Crystal  Symmetry  System  Method  Remark  Equilibrium activation energy Q for diffusion via Os vacancies in the Os-rich limit, measured from its lowest-energy site [eV]  Activation energy for Al-vacancy-mediated diffusion at equilibrium under Os-rich conditions, referenced to the most stable site [eV]  Activation energy for Os-vacancy-mediated diffusion at equilibrium under Al-rich conditions, referenced to the most stable site [eV]  Equilibrium activation energy Q for diffusion via Al vacancies in the Al-rich limit, measured from its lowest-energy site [eV]
OsAl  Pm-3m, no. 221  Cd solute, rich limits set by the pure elements or spontaneous vacancies, ignoring other compounds  PBEsol on r2SCAN geometries  the same calculation in r2SCAN missed its lab check; this route is in doubt  4.27  7.16  3.57  9.28